DFT results

When BeCd2ZnSe4 (space group Pm) is calculated with GGA-PBE, the D_calc is 5.139 g/cm3, the mean distance to the closest neighbouring atom is 2.419 Å, the lattice parameter a is 6.842 Å, the unit cell dimension b is 4.092 Å, the lattice parameter c is 7.098 Å and the cell angle beta (conventional cell) is 90.07 degrees.